First-principles data

| Formula | Space group | Functional | Result |
|---|---|---|---|
| Ca3Rh4Sn4 | I-43m | r2SCAN meta-GGA | ε2 at 3 eV excluding the intraband (Drude) term 8.6; ε2 at 5 eV excluding the intraband (Drude) term 6.5 |
| BaCa2Ag3 | P4/mmm | r2SCAN meta-GGA | V/N 27.6 Å³ per atom |
| LaNbGe3 | P63/mmc | r2SCAN meta-GGA | G-modulus 67.8 GPa; Young's modulus 168 GPa; Poisson ratio 0.24; D_calc 7.18 g/cm³; bulk modulus 108 GPa; universal elastic anisotropy index 0.01 |
| Ag2MnP2S6 | C2/c | r2SCAN+rVV10 | K0 42 GPa |
| Ca2SnBi5 | Cmmm | r2SCAN+rVV10 | reflectance at 450 nm 71 %; reflectance at 550 nm 75 %; reflectance at 633 nm 81 %; reflectance at 650 nm 81 % |
| Sc2Ge3 | Immm | r2SCAN meta-GGA | shortest Ge–Ge bond length 2.49 Å; minimum scandium–germanium bond distance d_min 2.86 Å |
| SmAsSe | P4/nmm | r2SCAN meta-GGA | Re εr at 633 nm wavelength -0.75; absorptive part ε2 of the complex permittivity for 633 nm light 4.2 |
| Fe2IrGe | F-43m | r2SCAN meta-GGA | dip position in the reflection spectrum 420 nm; R_min at the reflectivity dip 36 % |
| Cu3GeSe2S2 | C2 | r2SCAN meta-GGA | C44 41.0 GPa; C55 26.9 GPa; C66 42.6 GPa; C15 -11.5 GPa; C25 0.5 GPa; C35 11.7 GPa |
| Ca2MgAl | P4/mmm | r2SCAN meta-GGA | reflectance at 450 nm 62 %; reflectance at 550 nm 60 %; reflectance at 633 nm 51 %; reflectance at 650 nm 51 % |
| SrRuSbO6 | P312 | r2SCAN meta-GGA | me* in the ab plane 2.1 m₀ |
| La8RuAg2 | C2/m | r2SCAN meta-GGA | La 5d partial density of states at the Fermi level per eV per La atom 1.08; La 4f partial density of states at the Fermi level per eV per La atom 0.11; Ru 4d partial density of states at the Fermi level per eV per Ru atom 0.38; Ag 4d partial density of states at the Fermi level per eV per Ag atom 0.060 |
| Ag3Zn3Al | P63/m | r2SCAN meta-GGA | C11 146 GPa; C12 81.7 GPa; C13 83.4 GPa; C33 163 GPa; C44 39.4 GPa |
| Ni4BiSb12 | Im-3 | r2SCAN meta-GGA | V/N 23.4 Å³ per atom |
| RaPb2Br6 | P-31m | r2SCAN + spin-orbit coupling | valence-band spin-splitting energy 0.00 meV; valence-band spin-splitting coefficient α 0.00 eV Å; conduction band spin-splitting energy 0.00 meV; k-linear conduction-band spin-splitting coefficient 0.00 eV Å |
| Sr9Co2Mn5O21 | C2/c | r2SCAN+U | EFG tensor eigenvalue Vzz for Co -5.00 ×10²¹ V/m²; electric field gradient asymmetry η at the cobalt nucleus 0.67; magnitude of the Co quadrupole coupling constant 50.8 MHz; highest nuclear quadrupole resonance frequency of cobalt 10.4 MHz |
| Mn2Ta2O7 | C2/m | r2SCAN+U | AFM ordering temperature (TN) 5.4 K; molecular-field ordering temperature 13 K; Weiss temperature 3.9 K |
| La6NiPt2 | P21/c | r2SCAN meta-GGA | total spin magnetic moment with spin-orbit coupling 0.63 μB per formula unit |
| CsLiThSe3 | Cmcm | r2SCAN+rVV10 | average Bader volume of Cs 38.4 Å3; average Bader volume of Li 3.6 Å3; average Bader volume of Th 22.1 Å3; average Bader volume of Se 40.8 Å3 |
| Ba3BeZr6Cl18 | R-3c | r2SCAN+rVV10 | E_form -2.29 eV per atom |
| Hf2Cu2Al3 | Cmcm | r2SCAN meta-GGA | Drude plasma energy ħΩ_p 3.24 eV; Fermi-surface rms average of vF 3.85 ×10⁵ m/s; ρ0λ product 20.0 ×10⁻¹⁶ Ω m²; ħω_p,min 2.66 eV; ωp,max 4.01 eV; ρ0λ along the best axis 14.0 ×10⁻¹⁶ Ω m² |
| Fe2Pt3 | Fdd2 | r2SCAN meta-GGA | magnitude of the Fe spin magnetic moment with spin-orbit coupling 3.35 μ_B; magnitude of the Pt spin magnetic moment with spin-orbit coupling 0.40 μ_B; total spin magnetic moment with spin-orbit coupling 7.67 μB per formula unit |
| Ba5SrTe6 | C2/m | r2SCAN meta-GGA | r2SCAN band gap without spin-orbit coupling 1.98 eV |
| Cs2KAsO4 | P21/m | r2SCAN meta-GGA | C11 40.8 GPa; C12 13.3 GPa; C13 25.9 GPa; C22 54.1 GPa; C23 21.7 GPa; C33 58.6 GPa |